{"compound": "tetragonal Ba3FeSbO7", "space_group": "I4mm", "system": "at 600 kelvin", "method": "r²SCAN+U", "upper cut-off frequency enclosing 50% of the integrated spectral thermal conductivity κ(ω) [cm^-1]": 59, "upper cut-off frequency enclosing 90% of the integrated spectral thermal conductivity κ(ω) [cm^-1]": 284}
{"compound": "rhombohedral K2Mg(CO3)2", "space_group": "R-3m", "system": "hole carriers", "method": "r²SCAN + SOC", "S (900 K, doping 1e+18 cm⁻³) [μV/K]": 748, "S (900 K, doping 1e+19 cm⁻³) [μV/K]": 550, "S (900 K, doping 1e+20 cm⁻³) [μV/K]": 352, "S (900 K, doping 1e+21 cm⁻³) [μV/K]": 163}
{"compound": "tetragonal ordered Mg0.5Zn0.5S", "space_group": "I-42d", "method": "DFT (r2SCAN)", "maximum squared thickness-shear coupling factor [%]": 2.2, "maximum effective transverse piezoelectric coefficient e31,f [C/m2]": 0.25, "highest piezoelectric harvester figure of merit [GPa]": 0.95}
{"compound": "orthorhombic V3B4", "space_group": "Immm", "system": "at 300 kelvin", "method": "DFT (r2SCAN)", "cubic anharmonicity of the forces at classical thermal amplitudes as a percentage of the harmonic term": 11, "percentage contribution of four-phonon processes to the scattering of heat-carrying phonons": 1, "percent of lattice heat conduction due to interband phonon tunneling": 0.00}
{"compound": "α-GeS", "method": "r²SCAN+rVV10 and r²SCAN", "electron polaron coupling constant α": 0.509, "polaron binding energy for electrons [meV]": 19, "polaron-renormalized electron effective mass [m_0]": 0.35, "valence-band Fröhlich constant": 0.807, "hole-polaron binding energy Eb [meV]": 30, "polaronic hole mass [m_0]": 1.3}
{"compound": "SrCuF5", "space_group": "C2/c", "method": "DFT (r2SCAN)", "E above hull [meV/atom]": 12, "cohesive energy [eV/atom]": 4.20, "ρ [g cm⁻³]": 3.83}
{"compound": "defect chalcopyrite HgAl2Te4", "method": "r²SCAN+rVV10", "rms atomic displacement of mercury per Cartesian direction at 298 K [Å]": 0.150, "rms atomic displacement of aluminum per Cartesian direction at 298 K [Å]": 0.117, "rms atomic displacement of tellurium per Cartesian direction at 298 K [Å]": 0.117}
{"compound": "M'-type YTaO4", "method": "DFT (r2SCAN)", "valence band edge slope dE_v/dT at 300 K with fixed lattice parameters [meV/K]": 0.30, "VBM ZPR (fixed lattice) [meV]": 250, "phonon-induced shift of the valence band top at T = 300 K in a fixed cell [meV]": 295}
{"compound": "monoclinic C4H8Cl2CoO2", "space_group": "C2/c", "method": "r²SCAN+rVV10", "C rms displacement from equilibrium along a, ⟨u_a²⟩^(1/2), at 298 K [Å]": 0.131, "root-mean-square displacement of carbon atoms along b at 298 K [Å]": 0.127, "298 K rms displacement ⟨u_c²⟩^(1/2) of carbon atoms [Å]": 0.150, "O rms displacement from equilibrium along a, ⟨u_a²⟩^(1/2), at 298 K [Å]": 0.131, "root-mean-square displacement of oxygen atoms along b at 298 K [Å]": 0.123, "298 K rms displacement ⟨u_c²⟩^(1/2) of oxygen atoms [Å]": 0.154}
{"compound": "rhombohedral CuAl2Cr3S8", "space_group": "R3m", "method": "DFT (r2SCAN)", "average phonon frequency of the Cu atoms [cm^-1]": 131, "average phonon frequency of the Al atoms [cm^-1]": 300, "average phonon frequency of the Cr atoms [cm^-1]": 238, "average phonon frequency of the S atoms [cm^-1]": 280}
{"compound": "hexagonal Y3CuGeSe7", "space_group": "P63", "system": "at 300 kelvin", "method": "DFT (r2SCAN)", "frequency below which phonons contribute 50% of κL in 100 nm grains [cm^-1]": 39, "frequency below which phonons contribute 90% of κL in 100 nm grains [cm^-1]": 119}
{"compound": "monoclinic Rb2SrP2O6", "space_group": "C2/m", "method": "DFT (r2SCAN)", "Rb rms displacement from equilibrium along a, ⟨u_a²⟩^(1/2), at 298 K [Å]": 0.112, "root-mean-square displacement of rubidium atoms along b at 298 K [Å]": 0.115, "298 K rms displacement ⟨u_c²⟩^(1/2) of rubidium atoms [Å]": 0.154, "Sr rms displacement from equilibrium along a, ⟨u_a²⟩^(1/2), at 298 K [Å]": 0.083, "root-mean-square displacement of strontium atoms along b at 298 K [Å]": 0.082, "298 K rms displacement ⟨u_c²⟩^(1/2) of strontium atoms [Å]": 0.083}